First-principles data

Rb₃Ac₂USe₆ (C2/m) by HSE06 → calculated band gap 1.44 eV
CuCoTe₆ (R3̄) by HSE06 → calculated band gap 0.00 eV
K2PbUTe4 (P2/m) by HSE06 → calculated band gap 1.55 eV
Yb2SiS4 (P21/m) by HSE06 → calculated band gap 1.99 eV
VOF3 (Pca21) by HSE06 → calculated band gap 5.03 eV
Fr2UTe4 (I4/mmm) by HSE06 → calculated band gap 0.00 eV
CaCu₂Ga₅ (Immm) by r2SCAN → calculated band gap 0.00 eV
CsV2O5 (P21/c) by HSE06 → calculated band gap 3.27 eV
BaEuVO₄ (C2) by HSE06 → calculated band gap 0.00 eV
AgAs (P2₁2₁2₁) by r2SCAN → calculated band gap 0.00 eV
K₂MgSiSe₄ (I4̄2m) by HSE06 → calculated band gap 3.71 eV
NdSmCl₃ (C2/m) by r²SCAN+rVV10 (remark: 4f levels left out) → calculated band gap 0.65 eV
Sr₂CaRh₃O₈ (R3m) by r2SCAN → calculated band gap 0.08 eV
TlMn₂In₂Cl₇ (C2/m) by HSE06 → calculated band gap 3.98 eV
RhNbO4 (I41md) by HSE06 → calculated band gap 2.52 eV
Cs2PbCo3F12 (P-1) by r²SCAN+U → calculated band gap 0.53 eV